BaHg in Pm-3m by GGA-PBEsol -> ω_ln 6.1 meV, clean-limit London penetration depth 47 nm, ξ_0 (clean limit) 2278 nm, electron–phonon coupling constant times mean square phonon energy 23 meV²
Nb5W in P-3m1 by GGA-PBEsol -> ω_ln 14.8 meV, clean-limit London penetration depth 34 nm, ξ_0 (clean limit) 57 nm, relative width of the superconducting gap distribution on the Fermi surface 26 %, electron–phonon coupling constant times mean square phonon energy 285 meV²